Simulation summary

CuCoSe2 (P-4m2), on the lattice of MnCoSe2 by hybrid DFT (HSE06) → computed band gap 0.00 eV
ZrTiS4 (P2/m), under biaxial strain of -1.5% in the (100) plane by HSE06+D3 → computed band gap 0.85 eV
W2Ru3Ni (Cm), +2.4% biaxial strain in the (100) plane, other dimensions held by hybrid DFT (HSE06) → computed band gap 0.00 eV
SrLaGaO4 (strontium lanthanum gallate) (I4mm) by DFT-PBEsol → computed band gap 3.25 eV
GaAlS3 (Cmc21) by HSE06+D3(BJ) → computed band gap 3.51 eV
CoPt2Cu2 (P-3m1), +2.4% uniaxial strain along [0001], other dimensions held by PBEsol+DMFT → computed band gap 0.00 eV
ZrNi8 (I4/mmm) by DFT-PBEsol → computed band gap 0.00 eV
Y8P4TeSe3 (Imm2), at 0.5 GPa by DFT-PBEsol → computed band gap 0.00 eV
cubic LaCuO3, at 4 GPa by HSE12s → computed band gap 0.00 eV
YTaO4 (P21) by DFT-PBEsol → computed band gap 3.06 eV [lab value: YTaO4 (phase not stated): optical gap = 5.0 eV (luminescence excitation spectrum)]
Rh2O3(II)-type diindium trioxide, +3.6% shear, axes [001] and [010] by HSE06@PBE → computed band gap 2.39 eV [lab value: unstrained In2O3 (cubic, Ia-3): band gap = 2.8 eV (direct)]
Sn2VReS8 (Imm2) by PBEsol+DMFT → computed band gap 0.00 eV
Rb3NbSe3Te (Cmc21), Cm ordered phase, 40% dissimilar pairs by hybrid DFT (HSE06) → computed band gap 2.42 eV
MgZrPd2 (P63/mmc) by DFT (LDA) → computed band gap 0.00 eV
Nb7Pb (I4/mmm) by TASK → computed band gap 0.00 eV
FeNb2S6 (Cm), +1.6% strain along the [010] axis, no transverse cell relaxation by MS0 → computed band gap 1.32 eV